Calculated properties

Arsenic on the oxygen site in orthorhombic ordered Hf0.5Zr0.5O2 (Cmmm, #65) (Wyckoff site 4g with 1 Hf and 2 Zr neighbors at an average distance of 2.10 Å, under the growth conditions most favorable to the defect, Δμ_As = 0 eV and Δμ_O = -4.18 eV relative to the elemental phases) was studied in r2SCAN with HSE06 band edges (remark: the host itself is unstable; the chemical potentials are unsure; not checked against measurements), where its formation energy with Fermi level in mid gap equals 3.20 eV.

Within r2SCAN+rVV10 with HSE06 band edges, a potassium interstitial defect in tungstenite (tungsten disulfide) (P63/mmc, #194) (μ_i = μ_i(pure element) for every species) (remark: a lower state may be missing; not converged with the cell's size; not checked against measurements) is found to have a formation energy with Fermi level in mid gap of 1.17 eV and a most stable charge with Fermi level in mid gap of 1 e.

Within HSE, erbium on the magnesium site in cubic magnesium oxide (Fm-3m, #225) (μ_i = μ_i(pure element) for every species) (remark: the guest's 4f shell is frozen; not checked against measurements) is found to have a formation energy with Fermi level in mid gap of -0.40 eV, a most stable charge with Fermi level in mid gap of 1 e and a formation energy with Fermi level at valence band top (charge +1) of -3.67 eV.

Interstitial W in 1T-HfS2 (P-3m1) (with the pure elements as reservoirs) was studied in rev-vdW-DF2 with HSE06 band edges (remark: a lower state may be missing; not checked against measurements), where its formation energy with Fermi level in mid gap equals 0.86 eV and its most stable charge with Fermi level in mid gap equals 2 e.

Within r2SCAN+rVV10 with HSE06 band edges, indium on the tungsten site in 2H-tungsten diselenide (P63/mmc, #194) (μ_i = μ_i(pure element) for every species) (remark: not checked against measurements) is found to have a formation energy with Fermi level in mid gap of 3.72 eV and a most stable charge with Fermi level in mid gap of -1 e.

Nb on B's site in h-BN (P63/mmc) (with the pure elements as reservoirs) was studied in r2SCAN+rVV10 with HSE06 band edges (remark: not converged with the cell's size; not checked against measurements), where its formation energy with Fermi level in mid gap equals 5.66 eV and its most stable charge with Fermi level in mid gap equals 1 e.

Interstitial Ni in hexagonal La2O3 (P-3m1) (with the pure elements as reservoirs) was studied in HSE (remark: a lower state may be missing; a hybrid suits this metal reservoir poorly; not checked against measurements), where its formation energy with Fermi level in mid gap equals 2.26 eV, its most stable charge with Fermi level in mid gap equals 1 e, its formation energy with Fermi level at valence band top (charge +4) equals -3.62 eV, its formation energy with Fermi level at valence band top (charge +3) equals -3.42 eV, its formation energy with Fermi level at valence band top (charge +2) equals -2.94 eV and its formation energy with Fermi level at valence band top (charge +1) equals -0.38 eV.

Within rev-vdW-DF2 with HSE06 band edges, bismuth on the indium site in zincblende indium arsenide (μ_i = μ_i(pure element) for every species) (remark: a lower state may be missing; not checked against measurements) is found to have a formation energy with Fermi level in mid gap of 1.26 eV and a most stable charge with Fermi level in mid gap of 1 e.

In on Zn's site in Zn2SnO4 (P4122) (on the 4a site with 6 O neighbours at a mean 2.13 Å, with the pure elements as reservoirs) was studied in r2SCAN with HSE06 band edges (remark: not checked against measurements), where its formation energy with Fermi level in mid gap equals -1.05 eV and its most stable charge with Fermi level in mid gap equals 1 e.

Ta on Ga's site in GaAl7N8 (Cm) (an ordered alloy, with the pure elements as reservoirs) was studied in HSE (remark: a hybrid suits this metal reservoir poorly; not checked against measurements), where its formation energy with Fermi level in mid gap equals 0.62 eV, its most stable charge with Fermi level in mid gap equals 2 e, its formation energy with Fermi level at valence band top (charge +2) equals -4.61 eV, its formation energy with Fermi level at valence band top (charge +1) equals -1.32 eV, its formation energy with Fermi level at valence band top (charge 0) equals 2.67 eV and its formation energy with Fermi level at valence band top (charge -1) equals 7.78 eV.

Substitutional thallium in diamond cubic silicon (Fd-3m, #227) (μ_i = μ_i(pure element) for every species) was studied in HSE (remark: not checked against measurements), where its formation energy with Fermi level in mid gap equals 2.14 eV, its most stable charge with Fermi level in mid gap equals -1 e, its formation energy with Fermi level at valence band top (charge 0) equals 2.31 eV and its formation energy with Fermi level at valence band top (charge -1) equals 2.71 eV.

Selenium on the oxygen site in c-indium(III) oxide (μ_i = μ_i(pure element) for every species) was studied in rev-vdW-DF2 with HSE06 band edges (remark: not checked against measurements), where its formation energy with Fermi level in mid gap equals 3.68 eV and its most stable charge with Fermi level in mid gap equals 2 e.